ZrSi3C2Ge2 (space group P3m1); DFT-PBEsol; density of states within about 0.2 eV of the Fermi level 0.337 states/eV per atom
L10 ZnPt, (001)-plane biaxial strain: +2%; MS2; density of states within about 0.2 eV of the Fermi level 0.206 states/eV per atom; mean Fermi velocity 10.87 10⁵ m/s